DFT results

| crystal | system | method | remark | G_ads (harmonic), 10 Pa, 200 °C [eV] | G_ads (harmonic), 10 Pa, 300 °C [eV] | G_ads (harmonic), 10 Pa, 400 °C [eV] |
|---|---|---|---|---|---|---|
| SiH3CH3* on W(110) | - | rev-vdW-DF2 | this method missed its lab check on binding energies | -1.66 | -1.41 | -1.16 |
| Ni(iPr-dad)2 adsorbed on Al/Ni-terminated NiAl(110) | iPr-dad: 1,4-diisopropyl-1,4-diazabutadiene | rev-vdW-DF2 | this method missed its lab check on binding energies | 0.29 | 0.59 | 0.88 |
| SiCl4* on Ir(111) | - | rev-vdW-DF2 | this method missed its lab check on binding energies | 0.70 | 0.93 | 1.15 |
| HCHO adsorbed on Si-terminated PtSi(011) (axes b < a < c) | - | RPBE//rev-vdW-DF2 | the same calculation in rev-vdW-DF2 missed its lab check on binding energies | -0.18 | 0.08 | 0.34 |
| Al(N(CH3)2)(CH3)2/Al3Ta(110) (Al-terminated) | - | r2SCAN+rVV10//rev-vdW-DF2 | the same calculation in rev-vdW-DF2 missed its lab check on binding energies; some starts fell apart, so it may be short-lived | -0.63 | -0.32 | 0.00 |
| RuO4 on CsCl-type RuSi(110) terminated by both Ru and Si | - | r2SCAN+rVV10//rev-vdW-DF2 | the same calculation in rev-vdW-DF2 missed its lab check on binding energies | -4.10 | -3.83 | -3.56 |
| AlCl on Al-terminated θ-CuAl2(001) | - | RPBE//rev-vdW-DF2 | the same calculation in rev-vdW-DF2 missed its lab check on binding energies | -0.14 | 0.10 | 0.33 |
| MoCl4 adsorbed on Mo/N-terminated β-Mo2N(001) | - | RPBE//rev-vdW-DF2 | the same calculation in rev-vdW-DF2 missed its lab check on binding energies | -2.31 | -2.01 | -1.72 |
| CO2 adsorbed on Sc/Si-terminated ScSi(010) (axes c < a < b) | - | rev-vdW-DF2 | this method missed its lab check on binding energies; the program warned about an electronic state | -1.13 | -0.88 | -0.63 |
| CH3I adsorbed on the Al/Ir-terminated IrAl(110) surface | - | RPBE//rev-vdW-DF2 | the same calculation in rev-vdW-DF2 missed its lab check on binding energies | 0.88 | 1.10 | 1.32 |
| CH3C(CH3)NH adsorbed on the Si-terminated (10-11) surface of hexagonal MoSi2 | - | optB88-vdW//rev-vdW-DF2 | the same calculation in rev-vdW-DF2 missed its lab check on binding energies | -0.46 | -0.16 | 0.14 |
| H2O adsorbed on the Co/Si-terminated CoSi(100) surface | - | r2SCAN+rVV10//rev-vdW-DF2 | the same calculation in rev-vdW-DF2 missed its lab check on binding energies; the slab's lower magnetic state isn't used | 0.27 | 0.49 | 0.71 |